Formula, System, Theory, Remark, Result
"bare Si0.5Ge0.5(100), with buckled dimers (p(2×2))", "surface Si atom (bonded to Si and 2 Ge, and to Cl of the adsorbate; 0.7 Å below the adsorbate-free surface's top heavy atom) beside intact adsorbed HfCl4, coverage 0.82 per nm²", PBEsol ΔSCF on r²SCAN+rVV10 geometries, "its lab check passed, but had no case like this; one random arrangement of the alloy", "Si 2p3/2 binding energy (referenced to the vacuum level of the adsorbate-free surface, calibrated to one measured line) 104.89 eV; Si 2p3/2 core-level shift with respect to the substrate line 0.60 eV"
"bare Si(111), with adatoms and rest atoms (2×2)", "surface Si atom (bonded to 4 Si; 1.0 Å below the adsorbate-free surface's top heavy atom) beside reacted AlMe2Cl (split into CH3AlCl (on Si) and CH3 (on Si)), coverage = 0.65/nm2", r²SCAN ΔSCF on r²SCAN+rVV10 geometries, "its lab check passed, but had no case like this; the real surface's full reconstruction is left out; other products may be lower", "Si 2p3/2 binding energy (referenced to the vacuum level of the adsorbate-free surface, calibrated to one measured line) 104.50 eV; Si 2p3/2 core-level shift with respect to the substrate line 0.42 eV; initial-state component of the Si 2p3/2 binding energy shift with respect to the substrate line 0.51 eV; final-state term of ΔE_B(Si 2p3/2) relative to the substrate peak -0.09 eV"
"bare NiSi (010) substrate (Pnma axes, b < a, c)", "surface Si atom (bonded to 4 Ni and Si, and to Ru of the adsorbate; 0.2 Å above the adsorbate-free surface's top heavy atom; one of 2 alike) beside intact adsorbed Ru(EtCp)2, coverage = 0.44/nm2", PBEsol ΔSCF on r²SCAN+rVV10 geometries, "its lab check passed, but had no case like this; the thin slab distorts; the surface is metastable, as it has a lower form; partly dissociated, with a bond stretched by over 18%", Si 2p3/2 core-level binding energy relative to E_F (calibrated against one experimental peak) 99.34 eV; Si 2p3/2 core-level shift with respect to the substrate line -0.42 eV
1 ML H(fcc)/Ru(0001), "Si atom (bonded to H and N, and to 3 Ru of the surface) of intact adsorbed SiH3(NMe2), coverage = 0.99/nm2", RPBE ΔSCF on r²SCAN+rVV10 geometries, "its lab check passed, but had no case like this", Si 2p3/2 core-level binding energy relative to E_F (calibrated against one experimental peak) 100.46 eV
clean β-Si₃N₄(0001) surface, "surface Si atom (bonded to 3 N, and to C of the adsorbate; 0.1 Å below the adsorbate-free surface's top heavy atom) beside the adsorbed product of the step AlMe2(OiPr) → AlMe(OiPr)* + Me*, coverage = 0.67/nm2", HSE06 ΔSCF on r²SCAN+rVV10 geometries, "its lab check passed, but had no case like this; the surface is metastable, as it has a lower form; the product may have lower forms", "Si 2p3/2 binding energy (referenced to the vacuum level of the adsorbate-free surface, calibrated to one measured line) 106.63 eV; Si 2p3/2 core-level shift with respect to the substrate line -0.18 eV"
bare C54-TiSi2(001), "surface Si atom (bonded to Si and 4 Ti, and to Mo of the adsorbate; level with the adsorbate-free surface's top heavy atom; one of 2 alike) beside reacted MoCl5 (split into Cl3Mo (on Si and Ti) and 2 × Cl (on Ti)), coverage 0.64 per nm²", RPBE ΔSCF on r²SCAN+rVV10 geometries, "its lab check passed, but had no case like this; the thin slab distorts; the surface is metastable, as it has a lower form; may be in another magnetic state; other products may be lower", Si 2p3/2 core-level binding energy relative to E_F (calibrated against one experimental peak) 98.95 eV; Si 2p3/2 core-level shift with respect to the substrate line -0.12 eV
bare Pt(111), "Si atom (in C6H18N3Si; bonded to 3 N, and to Pt of the surface) of reacted SiH(NMe2)3 (split into C6H18N3Si (on Pt) and H (on Pt)), coverage 0.94 per nm²", PBEsol ΔSCF on r²SCAN+rVV10 geometries, "its lab check passed, but had no case like this; other products may be lower", Si 2p3/2 core-level binding energy relative to E_F (calibrated against one experimental peak) 100.99 eV
"HfO₂(1̄11) (monoclinic, clean surface)", "Si atom (in CH3Cl2Si; bonded to C and 2 Cl, and to O of the surface) of reacted SiMeCl3 (split into CH3Cl2Si (on Hf and O) and Cl (on Hf)), coverage = 0.76/nm2", r²SCAN ΔSCF on r²SCAN+rVV10 geometries, "its lab check passed, but had no case like this; other products may be lower", "Si 2p3/2 binding energy (referenced to the vacuum level of the adsorbate-free surface, calibrated to one measured line) 108.26 eV"
"dried amorphous SiO₂ surface with strained, exposed Si and a free OH density of 1.4 nm⁻²", "surface Si atom (bonded to 4 O, and to N of the adsorbate; 1.4 Å below the adsorbate-free surface's top heavy atom) beside intact adsorbed SiH2(NHtBu)2, coverage = 0.69/nm2", r²SCAN ΔSCF on r²SCAN+rVV10 geometries, "its lab check passed, but had no case like this; one small patch, and a learned potential made the glass; the surface is metastable, as it has a lower form", "Si 2p3/2 binding energy (referenced to the vacuum level of the adsorbate-free surface, calibrated to one measured line) 109.19 eV; Si 2p3/2 core-level shift with respect to the substrate line 0.38 eV; initial-state component of the Si 2p3/2 binding energy shift with respect to the substrate line 0.82 eV; final-state term of ΔE_B(Si 2p3/2) relative to the substrate peak -0.44 eV"
pristine Pd(111), "Si atom (in Cl2Si; bonded to 2 Cl, and to 3 Pd of the surface) of reacted SiH2Cl2 (split into Cl2Si (on Pd) and 2 × H (on Pd)), coverage = 0.95/nm2", PBEsol ΔSCF on r²SCAN+rVV10 geometries, "its lab check passed, but had no case like this; other products may be lower", Si 2p3/2 core-level binding energy relative to E_F (calibrated against one experimental peak) 100.63 eV
"(0001)-oriented wurtzite-phase ZnO, surface-hydroxylated to 5.6 bridging OH groups/nm²", "Si atom (in Cl5Si2; bonded to 3 Cl and Si) of reacted Si2Cl6 (split into Cl5Si2 (on O) and Cl (on Zn)), coverage = 0.92/nm2", r²SCAN ΔSCF on r²SCAN+rVV10 geometries, "its lab check passed, but had no case like this; the slab has an unscreened polarization field; the slab's own field lowers the top's lines by roughly 0.2 eV against the substrate's; other products may be lower", "Si 2p3/2 binding energy (referenced to the vacuum level of the adsorbate-free surface, calibrated to one measured line) 106.51 eV"
pristine Ir(111), "Si atom (bonded to 2 C and 2 Cl) of intact adsorbed SiMe2Cl2, coverage = 0.98/nm2", PBEsol ΔSCF on r²SCAN+rVV10 geometries, "its lab check passed, but had no case like this; at best metastable, as a reacted form is lower", Si 2p3/2 core-level binding energy relative to E_F (calibrated against one experimental peak) 101.52 eV